Simulation summary

r2SCAN meta-GGA run on WIr2 [Cmcm] finished: min. plasma freq. over all directions = 3.91 eV, largest principal plasma frequency = 7.07 eV, resistivity scaling figure of merit ρ0 × λ = 9.1 10⁻¹⁶ Ω m², ρ0λ along the optimal transport axis = 5.9 10⁻¹⁶ Ω m², product of bulk resistivity and mean free path along the least favourable axis = 18.3 10⁻¹⁶ Ω m², root mean square Fermi velocity = 5.42 10⁵ m/s
r2SCAN meta-GGA run on Ba5Ge3 [P4/ncc] finished: net magnetic moment μ = 0.0 Bohr magnetons per atom
r2SCAN meta-GGA run on orthorhombic Cs2AuF [Pnma] finished: clamped-ion permittivity ε∞ computed with the r2SCAN functional = 3.38
r2SCAN meta-GGA run on orthorhombic Al3VO6 [Pna2_1] finished: ρ_calc = 3.99 g/cm^3, decomposition energy ΔEd (compound minus competing phases) = 49 meV per atom, energy of cohesion = 6.34 eV/atom
DFT (PBEsol) run on monoclinic Lu6Y6Ni2CuGa3Ge6 [P2_1/m] finished: net magnetic moment μ = 0.0 Bohr magnetons per atom
r2SCAN meta-GGA run on rhombohedral Ti3TaC4 [R-3m] finished: net magnetic moment μ = 0.0 Bohr magnetons per atom
a learned potential, on a structure that the potential relaxed and DFT didn't run on tetragonal CsNi9CuZn8Te2 [I-4m2] finished: mean atomic volume of the structure optimised with a machine-learned potential and not with DFT = 15.09 Å³ per atom, E_f (MLIP energy and geometry, not DFT-relaxed) = -0.309 eV/atom, energy relative to competing phases from a machine-learning potential, on a geometry optimized with the potential but not with DFT = 59 meV per atom
r²SCAN+U run on triclinic LiMg7V15PO32 [P1] finished: net magnetic moment μ = 0.1 Bohr magnetons per atom